Simulation summary

VSe in P63/mmc by r2SCAN → enthalpy of formation -1.06 eV/atom
triclinic Ba3 N1 Nb5 O14 in P1 by r²SCANh → calculated minimum direct band gap 2.29 eV, bandgap calculated with spin–orbit coupling (SOC) 2.29 eV, crystal density 5.73 g/cm3, decomposition energy (negative if stable) 27 meV atom⁻¹